SrAgP [P63/mmc] / r2SCAN shifted to the HSE06 gap / n∞ 3.22 / electronic dielectric constant 10.4 / real refractive index (589 nm) 3.76 / long-wavelength birefringence 0.534 / birefringence Δn at 589 nm 0.562 / photon energy at which the direct absorption coefficient reaches 1 μm⁻¹ 0.93 eV
Sr₂Si₅N₈ [Pmn2₁, No. 31] / r2SCAN shifted to the HSE06 gap / n∞ 2.02 / electronic dielectric constant 4.09 / real refractive index (589 nm) 2.06 / long-wavelength birefringence 0.021 / birefringence Δn at 589 nm 0.024 / Abbe no. 38
Na₆NiO₄ [Cc, No. 9] / r2SCAN+U shifted to the HSE06 gap / n∞ 1.73 / electronic dielectric constant 2.99 / real refractive index (589 nm) 1.82 / long-wavelength birefringence 0.067 / birefringence Δn at 589 nm 0.128 / photon energy at which the direct absorption coefficient reaches 1 μm⁻¹ 2.47 eV
TlHIF₇ [P-1, No. 2] / r2SCAN shifted to the HSE06 gap+SOC / n∞ 1.67 / electronic dielectric constant 2.80 / real refractive index (589 nm) 1.70 / long-wavelength birefringence 0.090 / birefringence Δn at 589 nm 0.097 / Abbe no. 34
Li4RaN2 [I41/amd] / r2SCAN shifted to the HSE06 gap / n∞ 2.49 / electronic dielectric constant 6.22 / real refractive index (589 nm) 2.79 / long-wavelength birefringence 0.237 / birefringence Δn at 589 nm 0.323 / photon energy at which the direct absorption coefficient reaches 1 μm⁻¹ 1.48 eV
TlInGa₂Br₈ [I-4m2, No. 119] / r2SCAN+rVV10 shifted to the HSE06 gap / n∞ 1.94 / electronic dielectric constant 3.78 / real refractive index (589 nm) 2.03 / long-wavelength birefringence 0.002 / birefringence Δn at 589 nm 0.023 / Abbe no. 14
rutile-type NiF₂ / r2SCAN+U shifted to the HSE06 gap / n∞ 1.55 / electronic dielectric constant 2.41 / real refractive index (589 nm) 1.57 / long-wavelength birefringence 0.026 / birefringence Δn at 589 nm 0.026 / Abbe no. 66 [expt.: refractive index 1.56]
K₂BiSbS₄ [P2/m, No. 10] / r2SCAN+rVV10 shifted to the HSE06 gap / n∞ 2.82 / electronic dielectric constant 7.93 / real refractive index (589 nm) 3.21 / long-wavelength birefringence 0.282 / birefringence Δn at 589 nm 0.375 / photon energy at which the direct absorption coefficient reaches 1 μm⁻¹ 2.34 eV
C₃H₁₀Cl₂N₂O₄ [P-1, No. 2] / r2SCAN+rVV10 shifted to the HSE06 gap / n∞ 1.59 / electronic dielectric constant 2.51 / real refractive index (589 nm) 1.60 / long-wavelength birefringence 0.054 / birefringence Δn at 589 nm 0.056 / Abbe no. 76
C₁₅H₁₈BrNO₃ [P2₁, No. 4] / r2SCAN+rVV10 shifted to the HSE06 gap / n∞ 1.70 / electronic dielectric constant 2.90 / real refractive index (589 nm) 1.73 / long-wavelength birefringence 0.112 / birefringence Δn at 589 nm 0.125 / Abbe no. 31
C₁₀H₁₂O₄S [P2₁, No. 4] / r2SCAN+rVV10 shifted to the HSE06 gap / n∞ 1.69 / electronic dielectric constant 2.86 / real refractive index (589 nm) 1.72 / long-wavelength birefringence 0.135 / birefringence Δn at 589 nm 0.152 / Abbe no. 32
CdCoPuO₆ [P-31c, No. 163] / r2SCAN+U shifted to the HSE06 gap / n∞ 2.46 / electronic dielectric constant 6.03 / real refractive index (589 nm) 2.66 / long-wavelength birefringence 0.269 / birefringence Δn at 589 nm 0.323 / photon energy at which the direct absorption coefficient reaches 1 μm⁻¹ 2.55 eV
Ba₃Sn₂VO₉ [C2/m, No. 12] / r2SCAN+U shifted to the HSE06 gap / n∞ 2.06 / electronic dielectric constant 4.24 / real refractive index (589 nm) 2.11 / long-wavelength birefringence 0.072 / birefringence Δn at 589 nm 0.085 / Abbe no. 28
RaSiN₂ [Cmce, No. 64] / r2SCAN shifted to the HSE06 gap / n∞ 2.18 / electronic dielectric constant 4.75 / real refractive index (589 nm) 2.24 / long-wavelength birefringence 0.020 / birefringence Δn at 589 nm 0.022 / Abbe no. 26
K3Cm(PO4)2 [P21/m] / r2SCAN shifted to the HSE06 gap / n∞ 1.63 / electronic dielectric constant 2.66 / real refractive index (589 nm) 1.64 / long-wavelength birefringence 0.010 / birefringence Δn at 589 nm 0.011 / Abbe no. 82
RbPtPaSe₃ [Cmcm, No. 63] / r2SCAN+rVV10 shifted to the HSE06 gap / n∞ 2.92 / electronic dielectric constant 8.55 / real refractive index (589 nm) 3.97 / long-wavelength birefringence 0.658 / birefringence Δn at 589 nm 2.352 / photon energy at which the direct absorption coefficient reaches 1 μm⁻¹ 1.53 eV
RbUS3 [Pm-3m] / r2SCAN+rVV10 shifted to the HSE06 gap / n∞ 2.81 / electronic dielectric constant 7.90 / real refractive index (589 nm) 2.79 / photon energy at which the direct absorption coefficient reaches 1 μm⁻¹ 1.58 eV / computed absorption onset relative to the band gap 0.00 eV / photon energy at which the direct absorption coefficient reaches 10 μm⁻¹ 1.71 eV
LiBa₂GaS₄ [P2₁/m, No. 11] / r2SCAN+rVV10 shifted to the HSE06 gap / n∞ 2.18 / electronic dielectric constant 4.74 / real refractive index (589 nm) 2.26 / long-wavelength birefringence 0.051 / birefringence Δn at 589 nm 0.055 / Abbe no. 20
BiAsSe₃ [P2₁/m, No. 11] / r2SCAN shifted to the HSE06 gap+SOC / n∞ 4.63 / electronic dielectric constant 21.5 / real refractive index (589 nm) 5.04 / long-wavelength birefringence 1.346 / birefringence Δn at 589 nm 1.316 / photon energy at which the direct absorption coefficient reaches 1 μm⁻¹ 0.80 eV
Ba₂Sr₂Bi₂O [I4/mmm, No. 139] / r2SCAN+rVV10 shifted to the HSE06 gap / n∞ 2.92 / electronic dielectric constant 8.50 / real refractive index (589 nm) 3.40 / long-wavelength birefringence 0.191 / birefringence Δn at 589 nm 0.054 / photon energy at which the direct absorption coefficient reaches 1 μm⁻¹ 0.99 eV
Rb₂NiPd₂O₆ [C2/m, No. 12] / r2SCAN+U shifted to the HSE06 gap / n∞ 2.32 / electronic dielectric constant 5.37 / real refractive index (589 nm) 2.48 / long-wavelength birefringence 0.357 / birefringence Δn at 589 nm 0.449 / Abbe no. 9.1
Ba₂AlPaS₆ [Fm-3m, No. 225] / r2SCAN+rVV10 shifted to the HSE06 gap / n∞ 2.49 / electronic dielectric constant 6.18 / real refractive index (589 nm) 2.67 / photon energy at which the direct absorption coefficient reaches 1 μm⁻¹ 2.91 eV / computed absorption onset relative to the band gap 0.61 eV / photon energy at which the direct absorption coefficient reaches 10 μm⁻¹ 3.05 eV
Sn₂Te₃ [P-1, No. 2] / r2SCAN+rVV10 shifted to the HSE06 gap / n∞ 4.07 / electronic dielectric constant 16.6 / real refractive index (589 nm) 4.68 / long-wavelength birefringence 0.373 / birefringence Δn at 589 nm 0.925 / photon energy at which the direct absorption coefficient reaches 1 μm⁻¹ 0.79 eV
Fr₂PuO₅ [P4/mmm, No. 123] / r2SCAN+rVV10 shifted to the HSE06 gap / n∞ 1.92 / electronic dielectric constant 3.67 / real refractive index (589 nm) 2.04 / long-wavelength birefringence 0.047 / birefringence Δn at 589 nm 0.126 / photon energy at which the direct absorption coefficient reaches 1 μm⁻¹ 2.28 eV